DFT results

compound, symmetry, functional, E_form [eV/atom]
TiLaGe, P4/nmm, GGA-PBEsol, -0.6